compound	functional	remark	reaction enthalpy ΔH at T = 298 K [eV]
reaction IrCp(CO)2(g) + 2 H2O(g) → Ir(s) + 3/4 CpH(g) + 3/4 CO2(g) + 5/2 CO(g) + 9/4 H2(g)	ωB97M(2) with measured sublimation enthalpies	the same calculation in ωB97M-V missed its lab check	2.58